Relaxed structures from a DFT study of Hg on Ge's site in GeO2 (P42/mnm)

They can include metastable forms and reference structures, such as a clean host or a free molecule. Learned potentials proposed many of the starting structures, and made any amorphous part.

A periodic cell (Ge47HgO96, net moment 2 μB), relaxed in r2SCAN:
144
Lattice="0 8.8232 8.6103 8.8232 0 -8.6103 0 8.8232 -8.6103" pbc="T T T"
O 7.46 7.461 -14.332
O 7.972 5.274 -12.914
Ge 6.62 6.621 -12.903
O 5.273 7.973 -12.914
O 7.964 9.682 -12.866
Ge 8.819 4.415 -11.482
O 7.47 7.471 -11.464
Ge 4.414 8.82 -11.482
O 5.759 10.175 -11.474
O 7.471 11.887 -11.474
O 3.562 9.684 -10.055
O 5.267 12.379 -10.051
O 7.962 14.084 -10.055
O 7.962 5.261 -10.039
Ge 6.614 6.615 -10.04
O 5.26 7.963 -10.039
O 7.964 9.682 -10.031
Ge 6.612 11.034 -10.042
Hg 8.822 0.001 -8.609
O 7.49 3.032 -8.61
Ge 4.411 4.412 -8.61
O 5.757 5.758 -8.61
O 3.031 7.491 -8.61
O 7.469 7.47 -8.61
Ge 4.404 8.827 -8.61
O 5.756 10.178 -8.61
O 7.469 11.889 -8.61
Ge 8.819 13.242 -8.61
Ge 6.597 2.226 -7.156
O 5.263 3.56 -7.177
O 3.559 5.264 -7.177
O 7.962 5.261 -7.18
Ge 2.225 6.598 -7.156
Ge 6.614 6.615 -7.179
O 5.26 7.963 -7.18
O 3.562 9.684 -7.165
O 7.964 9.682 -7.188
Ge 6.612 11.034 -7.178
O 5.267 12.379 -7.168
O 7.962 14.084 -7.165
Ge 2.24 11.064 -7.149
Ge 6.582 15.406 -7.149
O 7.911 0.911 -6.971
O 0.91 7.913 -6.972
O 7.47 7.471 -5.755
O 5.727 1.377 -5.719
O 3.063 3.064 -5.743
O 7.446 3.096 -5.719
Ge 4.411 4.412 -5.731
Ge 8.819 4.415 -5.737
O 1.375 5.729 -5.719
O 5.759 5.76 -5.743
O 3.094 7.447 -5.719
Ge -0.001 8.824 -5.658
Ge 4.413 8.82 -5.737
O 1.362 10.187 -5.722
O 5.759 10.175 -5.745
O 3.071 11.895 -5.723
O 7.471 11.887 -5.745
Ge 4.411 13.235 -5.738
O 5.751 14.575 -5.723
O 7.964 9.682 -4.353
Ge 6.61 2.213 -4.293
O 5.264 3.559 -4.3
O 3.558 5.265 -4.3
O 7.972 5.274 -4.305
Ge 2.211 6.611 -4.293
Ge 6.62 6.621 -4.316
O 0.858 7.965 -4.255
O 5.273 7.973 -4.305
O 3.549 9.674 -4.304
Ge 2.202 11.026 -4.293
Ge 6.61 11.036 -4.316
O 0.85 12.373 -4.304
O 5.264 12.382 -4.309
O 3.558 14.088 -4.309
O 3.071 3.072 -2.886
Ge 4.411 4.412 -2.87
O 1.351 5.76 -2.863
O 5.751 5.752 -2.886
O 3.063 7.472 -2.863
O 7.46 7.46 -2.887
Ge 4.408 8.827 -2.872
O 1.352 10.176 -2.854
O 5.727 10.2 -2.89
O 3.063 11.887 -2.866
O 7.446 11.919 -2.89
Ge 0.003 13.233 -2.872
Ge 4.411 13.235 -2.878
O 1.375 14.552 -2.89
O 5.759 14.584 -2.866
O 3.094 16.271 -2.89
Ge -0.001 8.824 -2.836
O 7.912 9.735 -1.637
O 0.91 16.736 -1.637
Ge 2.239 2.241 -1.46
Ge 6.582 6.583 -1.46
Ge 6.597 11.049 -1.453
Ge 2.225 15.421 -1.453
O 0.86 3.563 -1.444
O 3.555 5.268 -1.441
Ge 2.21 6.613 -1.431
O 0.857 7.966 -1.421
O 5.26 7.963 -1.444
O 3.562 9.684 -1.429
Ge 2.207 11.032 -1.43
O 0.859 12.386 -1.429
O 5.263 12.383 -1.431
O 3.559 14.087 -1.431
O 1.454 1.454 0.001
O 3.091 3.092 0.001
Ge 0.003 4.405 0.001
Ge 4.411 4.412 0.001
O 5.73 5.732 0.001
O 1.353 5.758 0.001
O 7.369 7.368 0.001
O 3.065 7.47 0.001
Ge -0.001 8.824 0.001
Ge 4.418 8.82 0.001
O 1.352 10.177 0.001
O 5.791 10.156 0.001
O 3.065 11.889 0.001
O 1.332 14.615 0.001
O 0.86 3.562 1.446
O 3.555 5.268 1.442
Ge 2.21 6.613 1.433
O 0.857 7.966 1.422
O 5.261 7.963 1.446
O 3.562 9.684 1.43
Ge 2.207 11.032 1.431
O 0.859 12.386 1.43
Ge -0.001 8.823 2.837
O 1.351 5.76 2.865
O 3.063 7.472 2.865
Ge 4.408 8.827 2.873
O 1.352 10.176 2.855
Ge 0.003 13.232 2.873
Ge 2.212 6.611 4.294
O 0.858 7.965 4.257
O 3.549 9.674 4.305
Ge 2.202 11.026 4.295
O 0.85 12.373 4.305
Ge -0.001 8.823 5.659
O 1.362 10.186 5.724

A periodic cell (Ge47HgO96, charge -1, net moment 1 μB), relaxed in r2SCAN:
144
Lattice="0 8.8232 8.6103 8.8232 0 -8.6103 0 8.8232 -8.6103" pbc="T T T"
O 7.455 7.456 -14.341
O 7.973 5.275 -12.916
Ge 6.623 6.624 -12.913
O 5.274 7.973 -12.916
O 7.965 9.68 -12.871
Ge 8.816 4.417 -11.482
O 7.47 7.472 -11.467
Ge 4.416 8.817 -11.482
O 5.766 10.168 -11.478
O 7.478 11.88 -11.478
O 3.579 9.685 -10.059
O 5.273 12.373 -10.067
O 7.96 14.066 -10.059
O 7.959 5.267 -10.038
Ge 6.614 6.615 -10.042
O 5.266 7.96 -10.038
O 7.965 9.681 -10.033
Ge 6.609 11.037 -10.045
O 7.487 3.037 -8.609
Ge 4.411 4.412 -8.609
O 5.757 5.758 -8.609
O 3.036 7.488 -8.609
O 7.47 7.471 -8.609
Ge 4.402 8.828 -8.609
O 5.761 10.175 -8.609
O 7.471 11.885 -8.609
Ge 8.818 13.244 -8.609
Ge 6.608 2.215 -7.154
O 5.264 3.559 -7.177
O 3.558 5.265 -7.177
O 7.959 5.267 -7.18
Ge 2.214 6.609 -7.153
Ge 6.614 6.615 -7.177
O 5.266 7.96 -7.18
O 3.579 9.685 -7.16
O 7.965 9.681 -7.186
Ge 6.609 11.037 -7.174
Ge 2.252 11.076 -7.167
O 5.273 12.373 -7.151
O 7.961 14.067 -7.16
Ge 6.569 15.394 -7.167
O 7.905 0.918 -6.964
O 0.918 7.904 -6.962
O 7.471 7.471 -5.751
O 5.717 1.383 -5.716
O 3.061 3.062 -5.738
O 7.44 3.106 -5.716
Ge 4.411 4.412 -5.733
Ge 8.816 4.417 -5.737
O 1.383 5.716 -5.715
O 5.761 5.762 -5.738
O 3.106 7.44 -5.715
Ge 0 8.823 -5.677
Ge 4.416 8.817 -5.737
O 1.367 10.191 -5.73
O 5.765 10.169 -5.741
O 3.072 11.897 -5.725
O 7.477 11.881 -5.741
Ge 4.411 13.235 -5.737
O 5.749 14.574 -5.725
Ge 6.613 2.21 -4.296
O 5.264 3.559 -4.301
O 3.558 5.264 -4.301
O 7.972 5.275 -4.302
Ge 2.209 6.613 -4.296
Ge 6.623 6.624 -4.306
O 0.857 7.966 -4.26
O 5.274 7.974 -4.302
O 3.548 9.673 -4.306
O 7.965 9.681 -4.348
Ge 2.199 11.023 -4.302
Ge 6.612 11.034 -4.313
O 0.849 12.372 -4.306
O 5.263 12.382 -4.308
O 3.558 14.088 -4.307
O 3.072 3.073 -2.884
Ge 4.411 4.412 -2.871
O 1.344 5.766 -2.868
O 5.749 5.75 -2.884
O 3.056 7.478 -2.868
O 7.455 7.456 -2.878
Ge 4.405 8.83 -2.872
Ge 8.822 8.824 -2.931
O 1.351 10.176 -2.857
O 5.715 10.207 -2.893
O 3.061 11.885 -2.87
O 7.439 11.931 -2.893
Ge 0.005 13.23 -2.871
Ge 4.411 13.235 -2.876
O 1.381 14.541 -2.892
O 5.761 14.585 -2.87
O 3.105 16.264 -2.892
Ge -0.001 8.823 -2.842
O 7.903 9.743 -1.646
O 0.917 16.729 -1.644
O 3.549 5.274 -1.457
Ge 6.608 11.038 -1.455
Ge 2.214 15.432 -1.454
Ge 2.252 2.253 -1.441
O 0.861 3.58 -1.449
Ge 2.213 6.61 -1.434
Ge 6.569 6.571 -1.441
O 0.857 7.966 -1.422
O 5.242 7.962 -1.449
O 3.555 9.687 -1.428
Ge 2.207 11.032 -1.431
O 0.863 12.38 -1.428
O 5.264 12.382 -1.431
O 3.558 14.088 -1.431
Hg -0.001 0 0.001
O 1.515 1.516 0.001
O 3.135 3.136 0.001
Ge 0.003 4.403 0.001
Ge 4.411 4.412 0.001
O 5.686 5.688 0.001
O 1.351 5.762 0.001
O 7.306 7.307 0.001
O 3.061 7.472 0.001
Ge -0.001 8.824 0.001
Ge 4.419 8.819 0.001
O 1.351 10.176 0.001
O 5.785 10.159 0.001
O 3.065 11.889 0.001
O 1.335 14.61 0.001
Ge 2.213 6.61 1.436
O 0.857 7.966 1.424
O 3.556 9.687 1.43
Ge 2.207 11.032 1.433
O 0.863 12.38 1.43
O 0.861 3.58 1.45
O 3.548 5.274 1.459
O 5.242 7.962 1.45
Ge -0.001 8.824 2.844
O 1.344 5.767 2.87
O 3.056 7.479 2.87
Ge 4.405 8.83 2.873
O 1.351 10.175 2.859
Ge 0.006 13.23 2.874
Ge 2.209 6.614 4.298
O 0.856 7.967 4.263
O 3.548 9.674 4.308
Ge 2.199 11.023 4.304
O 0.849 12.372 4.308
O 1.367 10.191 5.732

A periodic cell (Ge47HgO96, charge -2), relaxed in r2SCAN:
144
Lattice="0 8.8232 8.6103 8.8232 0 -8.6103 0 8.8232 -8.6103" pbc="T T T"
O 7.45 7.45 -14.337
O 7.98 5.284 -12.92
Ge 6.623 6.624 -12.915
O 5.283 7.981 -12.92
O 7.966 9.68 -12.856
Ge 6.615 11.031 -12.905
Ge 8.81 4.416 -11.484
O 7.469 7.47 -11.465
Ge 4.415 8.811 -11.484
O 5.762 10.17 -11.474
O 7.476 11.884 -11.474
O 3.578 9.68 -10.061
O 5.273 12.373 -10.065
O 7.966 14.068 -10.061
O 7.96 5.271 -10.038
Ge 6.614 6.615 -10.043
O 5.271 7.961 -10.038
O 7.965 9.681 -10.03
Ge 6.609 11.037 -10.044
O 7.485 3.039 -8.61
Ge 4.411 4.412 -8.61
Ge 8.819 4.394 -8.61
O 5.759 5.76 -8.61
O 3.038 7.485 -8.61
O 7.471 7.472 -8.61
Ge 4.394 8.82 -8.61
O 5.758 10.175 -8.61
O 7.471 11.888 -8.61
O 5.265 3.558 -7.179
O 3.557 5.265 -7.179
O 7.96 5.271 -7.182
Ge 6.614 6.615 -7.177
O 5.271 7.961 -7.182
O 3.578 9.68 -7.159
O 7.965 9.681 -7.19
Ge 6.609 11.037 -7.176
Ge 2.245 11.069 -7.167
O 5.273 12.373 -7.155
O 7.966 14.068 -7.159
Ge 6.577 15.401 -7.167
Ge 6.624 2.199 -7.142
Ge 2.199 6.624 -7.142
O 7.876 0.946 -6.885
O 0.946 7.877 -6.885
O 7.469 7.47 -5.755
O 5.68 1.407 -5.7
O 3.061 3.061 -5.736
O 7.416 3.142 -5.7
Ge 4.411 4.412 -5.735
Ge 8.81 4.416 -5.736
O 1.406 5.681 -5.7
O 5.762 5.762 -5.736
O 3.142 7.416 -5.7
Ge -0.001 8.823 -5.692
Ge 4.415 8.811 -5.736
O 1.373 10.197 -5.727
O 5.762 10.17 -5.746
O 3.073 11.897 -5.73
O 7.476 11.884 -5.746
Ge 4.411 13.235 -5.738
O 5.749 14.573 -5.73
O 7.966 9.68 -4.364
O 5.262 3.561 -4.295
O 3.561 5.262 -4.295
O 7.98 5.284 -4.3
Ge 2.207 6.616 -4.295
Ge 6.623 6.624 -4.305
O 5.283 7.981 -4.3
O 3.539 9.666 -4.31
Ge 2.199 11.023 -4.305
Ge 6.615 11.031 -4.315
O 0.842 12.363 -4.31
O 5.262 12.385 -4.315
O 3.561 14.085 -4.315
O 0.856 7.966 -4.246
O 3.073 3.074 -2.88
Ge 4.411 4.412 -2.872
O 5.749 5.75 -2.88
O 1.346 5.762 -2.864
O 3.061 7.476 -2.864
O 7.45 7.45 -2.883
Ge 4.407 8.836 -2.874
O 1.353 10.177 -2.854
O 5.68 10.23 -2.91
O 3.061 11.884 -2.873
O 7.416 11.966 -2.91
Ge 0.012 13.231 -2.874
Ge 4.411 13.235 -2.875
O 1.406 14.504 -2.91
O 5.762 14.586 -2.873
O 3.142 16.24 -2.91
Ge 0 8.823 -2.844
O 7.876 9.77 -1.724
O 0.947 16.7 -1.725
O 0.856 3.579 -1.451
O 3.549 5.274 -1.455
O 5.244 7.967 -1.451
Ge 6.624 11.022 -1.467
Ge 2.199 15.447 -1.468
Ge 2.245 2.246 -1.443
Ge 2.214 6.609 -1.433
Ge 6.577 6.578 -1.443
O 0.857 7.966 -1.42
O 3.552 9.686 -1.427
Ge 2.208 11.032 -1.432
O 0.862 12.376 -1.427
O 5.265 12.381 -1.431
O 3.557 14.089 -1.431
Hg 0 -0.001 0
O 1.51 1.511 0
O 3.134 3.133 0
Ge 4.411 4.412 0
O 5.689 5.69 0
O 1.351 5.759 0
O 7.312 7.313 0
O 3.064 7.472 0
Ge 0 8.823 0
Ge 4.428 8.827 0
O 1.351 10.175 0
O 5.784 10.161 0
O 3.063 11.887 0
Ge 0.003 13.252 0
O 1.338 14.608 0
Ge 2.214 6.609 1.434
O 0.857 7.966 1.421
O 3.552 9.686 1.428
Ge 2.208 11.032 1.433
O 0.862 12.376 1.428
O 0.856 3.579 1.451
O 3.549 5.274 1.456
O 5.244 7.967 1.451
Ge 0 8.823 2.844
O 1.346 5.762 2.864
O 3.061 7.476 2.864
Ge 4.407 8.836 2.874
O 1.353 10.177 2.855
Ge 0.012 13.231 2.874
O 0.856 7.966 4.246
Ge 2.207 6.616 4.295
O 3.539 9.666 4.311
Ge 2.199 11.023 4.306
O 0.842 12.363 4.311
Ge -0.001 8.823 5.693
O 1.373 10.197 5.728
